Computed values

PET-OMAD-S (machine-learned potential) predicts that CuSbTe2 (No. 62) has a ΔEf of 0.0 eV per atom. MACE-MPA-0 (machine-learned potential) predicts that B2 CoGa (No. 221) (under biaxial strain of +3% in the (111) plane) has a strain energy per atom of 21.48 meV/atom and a mean in-plane normal stress in the tension-positive convention of 8.995 GPa. WC predicts that PtAg3 (No. 221) ([001] axis strained uniaxially by +2%) (remark: without LO-TO splitting) has a highest optical phonon frequency at Γ of 196 cm^-1. LDA gives CsCl-type CoSi (No. 221) a net spin moment of 0.3 Bohr magnetons per atom.